We ran r²SCAN with HSE06 band edges + a polaron self-interaction correction on Sr on Zr's site in HfZrO4 (P21) (an ordered alloy) (remark: a charge may not be stable) and found that its E_ZPL (electron capture, initial charge -1) is 4.48 eV, its Franck–Condon shift for electron capture at charge -1 is 1.37 eV, its mean energy of the phonons coupled to electron capture by a center of charge -1 is 66 meV, its Huang–Rhys factor S (lower bound, electron capture, q = -1) is 20.7, its classical nonradiative multiphonon (NMP) barrier for electron capture in charge state -1 is 1.77 eV and its spectral width of the emission at T = 300 K (e⁻ capture, initial q = -1) is 0.76 eV.
We ran DD-RSH-CAM on Sb on Al's site in Ga7AlAs8 (F-43m) (an ordered alloy) and found that its ZPL (h⁺ capture at q = +1) is 0.89 eV, its reorganisation energy λ for hole capture by a centre of charge +1 is 0.21 eV, its ⟨ħω⟩ (h⁺ capture, initial q = +1) is 23 meV, its Huang–Rhys factor (lower bound) for hole capture in the +1 charge state is 9.0, its classical nonradiative hole-trapping barrier (defect charge +1 before capture) is 0.54 eV and its Eem (radiative h⁺ capture, initial charge +1) is 0.68 eV.
We ran DD-RSH-CAM on tantalum at the zinc position in inverse spinel zinc orthostannate (P4₁22, #91) (lattice site of multiplicity 4 and Wyckoff letter a, bonded to 6 O, bond lengths averaging 2.13 Å) (remark: a lower state may be missing) and found that its ZPL (h⁺ capture at q = +2) is 4.12 eV, its reorganisation energy λ for hole capture by a centre of charge +2 is 1.05 eV, its ⟨ħω⟩ (h⁺ capture, initial q = +2) is 75 meV, its Huang–Rhys factor (lower bound) for hole capture in the +2 charge state is 14.1, its classical nonradiative hole-trapping barrier (defect charge +2 before capture) is 2.24 eV and its Eem (radiative h⁺ capture, initial charge +2) is 3.07 eV.
We ran r²SCAN with HSE06 band edges on cerium at the zinc position in ordered ZnSe₀.₂₅S₀.₇₅ (P-43m, #215) (ordered phase of the alloy) (remark: not checked against measurements) and found that its ZPL (h⁺ capture at q = 0) is 2.80 eV, its reorganisation energy λ for hole capture by a centre of charge 0 is 0.38 eV, its ⟨ħω⟩ (h⁺ capture, initial q = 0) is 29 meV, its Huang–Rhys factor (lower bound) for hole capture in the 0 charge state is 13.2, its classical nonradiative hole-trapping barrier (defect charge 0 before capture) is 3.85 eV and its PL FWHM (300 K, hole capture, initial charge 0) is 0.35 eV.
When a phosphorus interstitial in rhombohedral BTO is calculated with DD-RSH-CAM (remark: a lower state may be missing; this method missed its lab check on levels), the ZPL (h⁺ capture at q = +2) is 4.04 eV, the reorganisation energy λ for hole capture by a centre of charge +2 is 1.23 eV, the ⟨ħω⟩ (h⁺ capture, initial q = +2) is 89 meV, the Huang–Rhys factor (lower bound) for hole capture in the +2 charge state is 13.8, the classical nonradiative hole-trapping barrier (defect charge +2 before capture) is 1.62 eV and the Eem (radiative h⁺ capture, initial charge +2) is 2.81 eV.
We ran DD-RSH-CAM on molybdenum at the magnesium position in ordered Mg₀.₅Zn₀.₅O (Pmc2₁, #26) (ordered phase of the alloy) and found that its E_ZPL (electron capture, initial charge +3) is 3.53 eV, its Franck–Condon shift for electron capture at charge +3 is 1.37 eV, its mean energy of the phonons coupled to electron capture by a center of charge +3 is 91 meV, its Huang–Rhys factor S (lower bound, electron capture, q = +3) is 15.1, its classical nonradiative multiphonon (NMP) barrier for electron capture in charge state +3 is 0.85 eV and its peak emission energy Eem for electron capture at charge +3 (if radiative) is 2.16 eV.
We ran DD-RSH-CAM on interstitial Pd in cristobalite-like GeSe2 (I-42d) (remark: a lower state may be missing; this method missed its lab check on levels) and found that its ZPL (h⁺ capture at q = 0) is 1.54 eV, its reorganisation energy λ for hole capture by a centre of charge 0 is 1.31 eV, its ⟨ħω⟩ (h⁺ capture, initial q = 0) is 9 meV, its Huang–Rhys factor (lower bound) for hole capture in the 0 charge state is 145.0 and its classical nonradiative hole-trapping barrier (defect charge 0 before capture) is 0.01 eV.
When Re on Ta's site in ferroelectric LiTaO3 (R3c) is calculated with HSE06, the ZPL (h⁺ capture at q = +1) is 2.85 eV, the reorganisation energy λ for hole capture by a centre of charge +1 is 1.04 eV, the ⟨ħω⟩ (h⁺ capture, initial q = +1) is 88 meV, the Huang–Rhys factor (lower bound) for hole capture in the +1 charge state is 11.9, the classical nonradiative hole-trapping barrier (defect charge +1 before capture) is 0.79 eV and the Eem (radiative h⁺ capture, initial charge +1) is 1.81 eV.
When nickel at the magnesium position in ordered Mg₀.₂₅Zn₀.₇₅Se (P-43m, #215) (ordered phase of the alloy) is calculated with HSE06 (remark: this method missed its lab check on levels), the ZPL (h⁺ capture at q = -1) is 2.00 eV, the reorganisation energy λ for hole capture by a centre of charge -1 is 0.24 eV, the ⟨ħω⟩ (h⁺ capture, initial q = -1) is 22 meV, the Huang–Rhys factor (lower bound) for hole capture in the -1 charge state is 11.0, the classical nonradiative hole-trapping barrier (defect charge -1 before capture) is 3.23 eV and the Eem (radiative h⁺ capture, initial charge -1) is 1.76 eV.
We ran r²SCAN with HSE06 band edges on selenium at the oxygen position in wurtzite beryllium oxide (P6₃mc, #186) and found that its E_ZPL (electron capture, initial charge +1) is 7.14 eV, its Franck–Condon shift for electron capture at charge +1 is 1.43 eV, its mean energy of the phonons coupled to electron capture by a center of charge +1 is 92 meV, its Huang–Rhys factor S (lower bound, electron capture, q = +1) is 15.7, its classical nonradiative multiphonon (NMP) barrier for electron capture in charge state +1 is 5.69 eV and its spectral width of the emission at T = 300 K (e⁻ capture, initial q = +1) is 0.88 eV.
When rhodium at the aluminum position in CuAu-ordered Ga₀.₅Al₀.₅As (ordered phase of the alloy) is calculated with r²SCAN with HSE06 band edges, the ZPL (h⁺ capture at q = -1) is 0.97 eV, the reorganisation energy λ for hole capture by a centre of charge -1 is 0.12 eV, the ⟨ħω⟩ (h⁺ capture, initial q = -1) is 30 meV, the Huang–Rhys factor (lower bound) for hole capture in the -1 charge state is 3.9, the classical nonradiative hole-trapping barrier (defect charge -1 before capture) is 1.59 eV and the PL FWHM (300 K, hole capture, initial charge -1) is 0.19 eV.
When a silver interstitial in yttrium aluminum garnet (YAG) is calculated with HSE06 (remark: a lower state may be missing; this method missed its lab check on levels), the E_ZPL (electron capture, initial charge +2) is 4.99 eV, the Franck–Condon shift for electron capture at charge +2 is 1.11 eV, the mean energy of the phonons coupled to electron capture by a center of charge +2 is 66 meV, the Huang–Rhys factor S (lower bound, electron capture, q = +2) is 16.9, the classical nonradiative multiphonon (NMP) barrier for electron capture in charge state +2 is 3.36 eV and the peak emission energy Eem for electron capture at charge +2 (if radiative) is 3.87 eV.